Computed values

Formula, Theory, Remark, Result
the gas-phase reaction FeCp2 + H2O → FeCp(OH) + CpH, transition-state theory on ωB97M(2)//PBE0-D3(BJ), not checked against measurements; the saddle lies below the separated products; far from the other functionals; the products need a change of spin; the barrier from the reactants' complex may be much higher, "log10(k_obs/s⁻¹) under pseudo-first-order conditions, 100 Pa co-reactant, 200 °C -31.4; log10(k_obs/s⁻¹) under pseudo-first-order conditions, 100 Pa co-reactant, 300 °C -25.1; log10(k_obs/s⁻¹) under pseudo-first-order conditions, 100 Pa co-reactant, 400 °C -20.7"
gas-phase reaction Rh(OAc)3 + H2 → RhH(OAc)2 + AcOH, transition-state theory on PBE0-D3(BJ), not checked against measurements; oxidative addition wasn't searched, "log10(k_obs/s⁻¹) under pseudo-first-order conditions, 100 Pa co-reactant, 200 °C -2.3; log10(k_obs/s⁻¹) under pseudo-first-order conditions, 100 Pa co-reactant, 300 °C -0.9; log10(k_obs/s⁻¹) under pseudo-first-order conditions, 100 Pa co-reactant, 400 °C 0.1"
gas-phase reaction RuCl3 + SiH4 → RuHCl2 + SiH3Cl, transition-state theory on CCSD(T)//PBE0-D3(BJ), not checked against measurements; the program warned about an electronic state; the reactants first form a complex; oxidative addition wasn't searched, "log10(k_obs/s⁻¹) under pseudo-first-order conditions, 100 Pa co-reactant, 200 °C 5.1; log10(k_obs/s⁻¹) under pseudo-first-order conditions, 100 Pa co-reactant, 300 °C 4.7; log10(k_obs/s⁻¹) under pseudo-first-order conditions, 100 Pa co-reactant, 400 °C 4.4"
gas-phase reaction TiEt4 + H2S → TiEt3(SH) + C2H6, transition-state theory on ωB97M(2)//PBE0-D3(BJ), not checked against measurements; the barrier from the reactants' complex may be much higher, "log10(k_obs/s⁻¹) under pseudo-first-order conditions, 100 Pa co-reactant, 200 °C -2.2; log10(k_obs/s⁻¹) under pseudo-first-order conditions, 100 Pa co-reactant, 300 °C -1.6"